Simulation summary

dried a-SiO2 with strained, exposed Si sites and 1.4 free OH/nm², reaction [C6H5N]H* + MoO2Cl2 → [C6H5N]MoO2Cl* + HCl at a full inhibitor layer of aniline (bound by aniline → C6H6N* + H*; 1.4 per nm²), less one molecule per cell,, slab cell with a surface area of 1.45 nm² by r2SCAN+rVV10 (remark: one patch of a glass that a learned potential made; the slab has a lower form) → transition-state Bader charge of the reacting N atom -1.65 e, transition-state Bader charge of the reacting H atom 0.41 e, transition-state Bader charge of the reacting Mo atom 2.51 e, transition-state Bader charge of the reacting Cl atom -0.53 e
reduced-density amorphous InGaZnO4 (ρ = 5.53 g cm⁻³), O atom (bonded to 1 In, 1 Ga and 1 Zn; 2.77 Å from the defect) at interstitial H (charge -1; as a hydroxyl; nearest metals Ga at 2.4 Å, In at 2.6 Å, In at 2.7 Å, Ga at 2.7 Å and Ga at 2.9 Å) by r²SCAN (remark: not checked against measurements; a learned potential made the glass; metals trap two of the electrons, and in HSE06 such forms are almost never as stable as charge +1; without the cell's charged background, about 0.2 eV higher per unit of positive charge; with the core hole its sign may differ) → O 1s BE shift (initial state only) vs. mean O BE of the defect-free film -0.12 eV, initial-state ΔBE(O 1s) vs. the same atom without the defect -0.18 eV